Simulation summary

La2In2Ge2O (I4/mmm, #139) was studied in SevenNet-0 (machine-learned potential), where its heat of formation equals -0.93 eV atom⁻¹.
Within MACE-MPA-0 (machine-learned potential), Cu3InO6 (Cmmm) is found to have a heat of formation of -0.85 eV atom⁻¹.
IrCoSi4 (R-3m) was studied in DFT-PBEsol, where its heat of formation equals -0.56 eV atom⁻¹.
Ru2NiPdSi2 (P4/mmm, #123) was studied in RPA@r2SCAN, where its heat of formation equals -0.23 eV atom⁻¹.
Within BEEF-vdW, Co3NiGe4 (Pm, #6) (remark: doubtful: it includes the strain energy of another functional's geometry) is found to have a heat of formation of -0.17 eV atom⁻¹.
Within DFT-PBEsol, PdNi3 (Imm2, #44) (ferromagnetically ordered) is found to have a heat of formation of 0.08 eV atom⁻¹.
Ni4PdAl3 (P4/mmm) was studied in DFT-PBEsol, where its heat of formation equals -0.58 eV atom⁻¹.
Cd6STe5 (P3m1, #156) was studied in DFT-HSE06, where its heat of formation equals -0.59 eV atom⁻¹.
Cd4Mg2SeTe5 (Cm, #8) was studied in N12 (remark: doubtful: it includes the strain energy of another functional's geometry), where its heat of formation equals -0.50 eV atom⁻¹.
Mn4Pd8MgGaBi2 (C2/m, #12) was studied in MACE-MPA-0 (machine-learned potential), where its heat of formation equals -0.34 eV atom⁻¹.
Ga5AlP4Sb2 (P3m1) was studied in optB88-vdW, where its heat of formation equals -0.30 eV atom⁻¹.
Within DFT (LDA), LaNiO3 (Imma, #74) (remark: doubtful: it includes the strain energy of another functional's geometry) is found to have a heat of formation of -2.53 eV atom⁻¹.
Within DFT-r2SCAN, Mg3Zn2CdS3Se3 (Cm, #8) is found to have a heat of formation of -1.20 eV atom⁻¹.
Within r2SCAN+D3(BJ), GaTaO4 (Immm) (remark: doubtful: it includes the strain energy of another functional's geometry) is found to have a heat of formation of -2.65 eV atom⁻¹.
ScRhAuSn (I-4m2) was studied in DFT-r2SCAN, where its heat of formation equals -0.65 eV atom⁻¹.
Ca2Ni4AgBi3 (P-4m2, #115) was studied in PET-OMat-S (machine-learned potential), where its heat of formation equals -0.19 eV atom⁻¹.
Ti3NbCo2 (P4/mmm, #123) was studied in r2SCAN-L, where its heat of formation equals -0.22 eV atom⁻¹.
Within DFT-r2SCAN, MgHgSeTe (P3m1) is found to have a heat of formation of -0.70 eV atom⁻¹.
Within SevenNet-0 (machine-learned potential), neptunium trifluoride (P63/mmc, #194) is found to have a heat of formation of -3.37 eV atom⁻¹.
Within MS-PBEl, C7H5ClO2 (P21, #4) (remark: doubtful: it includes the strain energy of another functional's geometry) is found to have a heat of formation of -0.23 eV atom⁻¹.
Nb2Mo3Ru3 (Cmmm) was studied in PET-OMat-S (machine-learned potential), where its heat of formation equals 0.00 eV atom⁻¹.
Sc2Pt9Ga (P4/mmm, #123) was studied in DFT-PBEsol, where its heat of formation equals -0.87 eV atom⁻¹.
Cd2Zn6S5Te3 (P3m1, #156) was studied in DFT-r2SCAN, where its heat of formation equals -0.70 eV atom⁻¹.
Within DFT (LDA), In3Ga4AlP8 (Pm) (remark: doubtful: it includes the strain energy of another functional's geometry) is found to have a heat of formation of -0.32 eV atom⁻¹.
TaTiNbMo5 (I4mm, #107) was studied in DFT-HSE06, where its heat of formation equals -0.12 eV atom⁻¹.
BaSrTl4Te4 (P2/m, #10) was studied in rVV10, where its heat of formation equals -0.87 eV atom⁻¹.
CoAuCuIn3 (P-3m1) was studied in DFT-r2SCAN, where its heat of formation equals 0.01 eV atom⁻¹.
La6Co2Pd (P-31c) was studied in DFT-PBEsol, where its heat of formation equals -0.16 eV atom⁻¹.
In2B2PAs3 (Cm, #8) was studied in optB88-vdW (remark: doubtful: it includes the strain energy of another functional's geometry), where its heat of formation equals 0.18 eV atom⁻¹.
In4AlP5 (I-4m2, #119) was studied in DFT (LDA) (remark: doubtful: it includes the strain energy of another functional's geometry), where its heat of formation equals -0.28 eV atom⁻¹.
Mo3VS8 (Imm2) was studied in DFT (LDA) (remark: doubtful: it includes the strain energy of another functional's geometry), where its heat of formation equals -1.18 eV atom⁻¹.
Within SCAN, Zr2BiN (P63/mmc, #194) (remark: doubtful: it includes the strain energy of another functional's geometry) is found to have a heat of formation of -1.13 eV atom⁻¹.